Simulation summary

1. In2Te5(II): PET-MAD-S 1.6+D3(BJ) (machine-learned potential) formation energy per atom -0.3 eV atom⁻¹ [measured: In2Te5 (phase not stated): formation enthalpy -175.3 kJ/mol (298.15 K)]
2. tetragonal TaVSi (P4/nmm, No. 129): PBEsol formation energy per atom -0.6 eV atom⁻¹
3. hexagonal Zn2Mo3O8 (P63mc, No. 186): MS0 (remark: doubtful: it includes the strain energy of another functional's geometry) formation energy per atom -1.8 eV atom⁻¹
4. triclinic In2AlGa3As4Sb2 (P1, No. 1): PET-OMAD-S (machine-learned potential) formation energy per atom -0.2 eV atom⁻¹
5. triclinic Au2Cu3AgIn8 (P1, No. 1): PBEsol formation energy per atom -0.1 eV atom⁻¹
6. orthorhombic MgPdGa (Pnma, No. 62): LDA (remark: doubtful: it includes the strain energy of another functional's geometry) formation energy per atom -0.6 eV atom⁻¹
7. triclinic Sb2SnTeSe4 (P1, No. 1): r²SCAN+D3(BJ) formation energy per atom -0.2 eV atom⁻¹
8. orthorhombic ordered Mg0.5Zn0.5O (Pmmn, No. 59): SevenNet-0 (machine-learned potential) formation energy per atom -2.0 eV atom⁻¹
9. tetragonal Nb5SiAs2 (I4/mcm, No. 140): PET-MAD-S 1.6 (machine-learned potential) formation energy per atom -0.7 eV atom⁻¹
10. monoclinic GeS2 (P21/c, No. 14): rVV10 formation energy per atom -0.4 eV atom⁻¹ [measured: GeS2 (phase not stated): formation enthalpy -125.4 kJ/mol (298 K)]
11. tetragonal Rb2MgCl2Br2 (I4/mmm, No. 139): PBEsol formation energy per atom -1.9 eV atom⁻¹
12. cubic NbWMo2 (F-43m, No. 216): HSE06 (remark: doubtful: it includes the strain energy of another functional's geometry) formation energy per atom -0.1 eV atom⁻¹
13. Bi2SeO6 (Ccce): r²SCAN+D3(BJ)-ATM formation energy per atom -1.1 eV atom⁻¹
14. monoclinic ZrSn2S2Se4 (Cm, No. 8), freestanding sheet, 1-layer-thick film: PET-MAD-S 1.6+D3(BJ) (machine-learned potential) formation energy per atom -0.8 eV atom⁻¹
15. orthorhombic ordered In0.2Ga0.8P0.6As0.4 (Imm2, No. 44): HSE06 formation energy per atom -0.4 eV atom⁻¹
16. orthorhombic Ti2F3Br3 (Amm2, No. 38): rev-vdW-DF2 formation energy per atom -2.3 eV atom⁻¹
17. cubic YAl3N4 (Pm-3m, No. 221): RPA@r²SCAN formation energy per atom -1.1 eV atom⁻¹
18. monoclinic Ca4H6BrCl (C2/m, No. 12): r2SCAN formation energy per atom -1.1 eV atom⁻¹
19. tetragonal Hf4Rh3Zn (I4/mmm, No. 139): PBEsol formation energy per atom -0.6 eV atom⁻¹
20. monoclinic Zr5Se2S2 (C2/m, No. 12): MACE-MPA-0 (machine-learned potential) formation energy per atom -1.2 eV atom⁻¹
21. CaPd6In6 (Immm): HSE06 formation energy per atom -0.7 eV atom⁻¹
22. Sb3AsP12 (R3m): r²SCAN+D3(BJ) (remark: doubtful: it includes the strain energy of another functional's geometry) formation energy per atom 0.2 eV atom⁻¹
23. tetragonal FeCuO (P4/nmm, No. 129): PBEsol (remark: not the ground state) formation energy per atom -0.4 eV atom⁻¹
24. In3Ga3STe5 (Cm), sheet, 1 layer: HSE06+D3(BJ) (remark: doubtful: it includes the strain energy of another functional's geometry) formation energy per atom -0.3 eV atom⁻¹
25. monoclinic ordered BaSe0.2S0.6Te0.2 (Cm, No. 8): HSE06 formation energy per atom -2.2 eV atom⁻¹
26. Zr2TiS6 (C2/m): r²SCAN-L (remark: doubtful: it includes the strain energy of another functional's geometry) formation energy per atom -1.6 eV atom⁻¹
27. MnP-type ZrTe: r2SCAN formation energy per atom -1.0 eV atom⁻¹
28. rhombohedral CaCu2Si (R-3m, No. 166): PBEsol formation energy per atom -0.3 eV atom⁻¹
29. tetragonal Mg4AgIn5 (P4/mmm, No. 123): HSE06 (remark: doubtful: it includes the strain energy of another functional's geometry) formation energy per atom -0.1 eV atom⁻¹
30. monoclinic Y4CSeS2 (P2/m, No. 10): PBEsol formation energy per atom -1.7 eV atom⁻¹
31. HfZr6N7 (I4/mmm): SCAN (remark: doubtful: it includes the strain energy of another functional's geometry) formation energy per atom -2.0 eV atom⁻¹
32. tetragonal Ca4PbTe5 (I4/mmm, No. 139): r²SCAN+rVV10 formation energy per atom -1.6 eV atom⁻¹